Simulation summary

Compound & Case & Functional & Remark & Result \\
\hline
clean tungsten (110) surface & reaction [C2H5O]* + MoF6 → F* + [C2H5O]MoF5 at a full inhibitor layer of ethanol (bound by EtOH → C2H5O* + ½ H2; 6.7 per nm²), 1.48 nm² supercell, gas pressure 10 Pa & transition-state theory on r2SCAN+rVV10 & not checked against measurements; from a constrained structure, not a true saddle; the adsorbed precursor is ionized, so this holds only at about one per cell; the top may be a constrained point on the way into the layer; with estimated vibrations & log10 of the frequency factor for reaction of the adsorbed molecule in s⁻¹ at 400 °C 12.2; decadic logarithm of the rate coefficient in s⁻¹ for reaction out of the adsorbed state at 400 °C 2.8 \\
clean copper (111) surface & reaction Ru(tmm)(CO)3 → Ru(tmm)(CO)2* + CO* (Ru(tmm)(CO)3 = tricarbonyl(trimethylenemethane)ruthenium) at a full inhibitor layer of 1-octanethiol (bound by OctSH → C8H17S* + ½ H2; 6.1 per nm²), 1.48 nm² supercell, gas pressure 10 Pa & transition-state theory on r2SCAN+rVV10 & not checked against measurements; a surface atom is drawn up, over an unknown barrier; an inhibitor lifts off the surface, over an unknown barrier; from a constrained structure, not a true saddle; includes a rearrangement of the surface; the inhibitors move aside, over an unknown barrier; with estimated vibrations & log10 of the frequency factor for reaction of the adsorbed molecule in s⁻¹ at 250 °C 12.6; decadic logarithm of the rate coefficient in s⁻¹ for reaction out of the adsorbed state at 250 °C -41.3; log10 of the reactive sticking coefficient at 250 °C -57.0 \\
clean (100)-oriented TiN surface & reaction C4H10N* + H2 → BuNH2 + H* at a full inhibitor layer of butylamine (bound by BuNH2 → C4H10N* + ½ H2; 5.6 per nm²), 1.78 nm² supercell, gas pressure 10 Pa & transition-state theory on r2SCAN+rVV10 & this method missed its lab check on layers' densities and losses; with estimated vibrations & log10 of the frequency factor for reaction of the adsorbed molecule in s⁻¹ at 250 °C 12.1; decadic logarithm of the rate coefficient in s⁻¹ for reaction out of the adsorbed state at 250 °C 9.7 \\
clean ruthenium (0001) surface & reaction Ru(tmm)(CO)3 → Ru(tmm)(CO)2* + CO* (Ru(tmm)(CO)3 = tricarbonyl(trimethylenemethane)ruthenium) at a full inhibitor layer of octylphosphonic acid (bound by OctPO3H2 → PC8H18O3* + ½ H2; 5.7 per nm²), less one molecule per cell,, 1.57 nm² supercell, gas pressure 10 Pa & transition-state theory on r2SCAN+rVV10 & not checked against measurements; from a constrained structure, not a true saddle; the inhibitors move aside, over an unknown barrier; the reference layer relaxed to a lower form; with estimated vibrations & log10 of the frequency factor for reaction of the adsorbed molecule in s⁻¹ at 250 °C 12.5; decadic logarithm of the rate coefficient in s⁻¹ for reaction out of the adsorbed state at 250 °C -31.7 \\